{"compound": "Al2In3PSb4", "space_group": "#8", "system": "(010) face, thickness t = 8.8 Å", "method": "HSE06", "calculated energy gap [eV]": 1.47}